* keatite (silica), Na interstitial (Na_i): DFT (r2SCAN) (remark: may include the filling of a band, for that concentration alone) binding energy of one added Na atom -1.35 eV